{"compound": "Cd2Hg2Se3Te", "space_group": "P3m1", "method": "N12-SX", "remark": "doubtful: the gap is so narrow that the bands may be inverted", "electron band mass [m_0]": 0.03}
{"compound": "Rh4Cu", "space_group": "I4/m", "method": "rMS-RPBEl", "atomic volume [Å3/atom]": 13}